Computed values

Si0.5Ge0.5(100) with Si–Ge heterodimers capped by OH at Si and H at Ge, on alternate sides of the row, etch step (*GeH)(*Si)2Si(OH) + H2O(g) → (*Si)2Si(OH)2 + *GeH2 (H2O breaking the Si-Ge dimer bond), at a site where one Si atom starts bonded to O at 1.66, Si at 2.35, Si at 2.37, Ge at 2.47 Å, 1.22 nm² cell; HSE06-D3(BJ)//r2SCAN+rVV10 (remark: r2SCAN+rVV10 missed its lab check on barriers; one random arrangement of the alloy); ΔE‡ relative to the adsorbed state: 1.35 eV; apparent activation barrier relative to the separated reactants: 0.74 eV; activation energy of the reverse reaction: 1.67 eV